Calculations on interstitial I diffusion in iridium silicide IrSi (Pnma, No. 62) (in its stable configuration I displaces Si and occupies its site, along [001], where diffusion is fastest) with PBEsol + harmonic transition-state theory on rescaled r²SCAN geometries and vibrations (remark: not checked against measurements; the lowest interstitial has a host atom off its site, which may take a high barrier to reach; the small cell strains the interstitial, raising its energy; the small cell strains the saddle, raising its energy; one saddle of the network is mostly a move of host atoms, with an assumed prefactor; a lower path may have been missed; most of the impurity would be trapped at vacancies, so a measured diffusivity would be lower; reaching this path from the most stable site may cost more) yield a log₁₀ D (D in m²/s) at 100 °C of -41.4, a log₁₀ D (D in m²/s) at 400 °C of -26.1, a log₁₀ D (D in m²/s) at 800 °C of -19.0, an activation energy for diffusion from the Arrhenius slope at 400 °C of 2.54 eV and a common logarithm of the diffusion frequency factor D₀ in m²/s at 400 °C of -7.1.
With r²SCAN+rVV10 + harmonic transition-state theory on rescaled r²SCAN geometries and vibrations, we obtain for interstitial Cl diffusion in niobium carbide NbC (Fm-3m, No. 225) (host C pushed off its site and replaced by Cl in the relaxed initial state) (remark: not checked against measurements; the small cell strains the interstitial, raising its energy; the small cell strains the saddle, raising its energy; a lower path may have been missed; most of the impurity would be trapped at vacancies, so a measured diffusivity would be lower; reaching this path from the most stable site may cost more) a log₁₀ D (D in m²/s) at 100 °C of -64.2, a log₁₀ D (D in m²/s) at 400 °C of -39.2, a log₁₀ D (D in m²/s) at 800 °C of -27.6, an activation energy for diffusion from the Arrhenius slope at 400 °C of 4.15 eV and a common logarithm of the diffusion frequency factor D₀ in m²/s at 400 °C of -8.1.
With PBEsol + harmonic transition-state theory on rescaled r²SCAN geometries and vibrations, we obtain for interstitial S diffusion in TiAl3 intermetallic (I4/mmm, No. 139) (direction of maximum diffusivity, which lies in the (001) plane) (remark: not checked against measurements; one saddle of the network is mostly a move of host atoms, with an assumed prefactor; most of the impurity would be trapped at vacancies, so a measured diffusivity would be lower) a log₁₀ D (D in m²/s) at 100 °C of -16.4, a log₁₀ D (D in m²/s) at 400 °C of -12.0, a log₁₀ D (D in m²/s) at 800 °C of -9.9, an activation energy for diffusion from the Arrhenius slope at 400 °C of 0.74 eV and a common logarithm of the diffusion frequency factor D₀ in m²/s at 400 °C of -6.5.
With r²SCAN + harmonic transition-state theory, we obtain for interstitial Br diffusion in vanadium silicide VSi2 (P6222, No. 180) (Br replacing Si at rest, the Si atom expelled, D along [001] (slowest direction)) (remark: not checked against measurements; the lowest interstitial has a host atom off its site, which may take a high barrier to reach; in the undisturbed crystal it would dissolve less, bind to vacancies much more strongly and perhaps move faster; the small cell strains the saddle, raising its energy; most of the impurity would be trapped at vacancies, so a measured diffusivity would be lower) a log₁₀ D (D in m²/s) at 100 °C of -32.9, a log₁₀ D (D in m²/s) at 400 °C of -21.7, a log₁₀ D (D in m²/s) at 800 °C of -16.5, an activation energy for diffusion from the Arrhenius slope at 400 °C of 1.86 eV and a common logarithm of the diffusion frequency factor D₀ in m²/s at 400 °C of -7.8.
With RPBE + harmonic transition-state theory on rescaled r²SCAN geometries and vibrations, we obtain for an additional O atom in a-Ru80P20 (averaged over cells, tunneling neglected) (remark: not checked against measurements; a most stable site has a host atom moved to another place, and a lower one may have been missed; for H in metallic glasses such barriers are mostly above the measured ones; a learned potential made the glass; may be off by several orders of magnitude) a log₁₀(D/m² s⁻¹) at 25 °C of -29.0, a log₁₀(D/m² s⁻¹) at 100 °C of -24.6 and a log₁₀(D/m² s⁻¹) at 400 °C of -16.6.
With r²SCAN+rVV10 + harmonic transition-state theory on rescaled r²SCAN geometries and vibrations, we obtain for interstitial B diffusion in tungsten carbide WC (P-6m2, No. 187) (B onto C site with C pushed out, fastest direction in the (001) plane) (remark: not checked against measurements; a lower path may have been missed) a log₁₀ D (D in m²/s) at 100 °C of -67.5, a log₁₀ D (D in m²/s) at 400 °C of -40.1, a log₁₀ D (D in m²/s) at 800 °C of -27.4, an activation energy for diffusion from the Arrhenius slope at 400 °C of 4.56 eV and a common logarithm of the diffusion frequency factor D₀ in m²/s at 400 °C of -6.0.
With PBEsol + harmonic transition-state theory on rescaled r²SCAN geometries and vibrations, we obtain for O migration by the interstitial mechanism in HfB2 (P6/mmm) (in the slowest direction, within the (001) plane) (remark: not checked against measurements; most of the impurity would be trapped at vacancies, so a measured diffusivity would be lower) a log₁₀ D (D in m²/s) at 100 °C of -19.9, a log₁₀ D (D in m²/s) at 400 °C of -14.0, a log₁₀ D (D in m²/s) at 800 °C of -11.3, an activation energy for diffusion from the Arrhenius slope at 400 °C of 0.98 eV and a common logarithm of the diffusion frequency factor D₀ in m²/s at 400 °C of -6.7.
With RPBE + harmonic transition-state theory on rescaled r²SCAN geometries and vibrations, we obtain for an additional Cl atom in a-W36Si14N50 (averaged over cells, tunneling neglected) (remark: not checked against measurements; a cell of the glass isn't fully settled; the settled glass's own saddles weren't calculated, which makes the barrier unsure; mostly host atoms move at a saddle, so the prefactor is poor; leaves out a cell with no converged saddle; for H in metallic glasses such barriers are mostly above the measured ones; a learned potential made the glass; may be off by several orders of magnitude) a log₁₀(D/m² s⁻¹) at 25 °C of -73.0, a log₁₀(D/m² s⁻¹) at 100 °C of -59.8 and a log₁₀(D/m² s⁻¹) at 400 °C of -36.3.